Simulation summary

r2SCAN+U run on α-MnSO₄ finished: lowest energy among non-FM spin configurations, referenced to FM = -4.4 meV per magnetic atom
r2SCAN+rVV10 run on Ba2NH (space group P-3m1) finished: magnetization M = 0.00 μB/atom
r2SCAN run on LiAl3P2S2 (space group Pmc21) finished: magnetization M = 0.00 μB/atom
r2SCAN+rVV10 run on K2Pd3Se4 (space group Fddd) finished: formation enthalpy = -0.79 eV atom⁻¹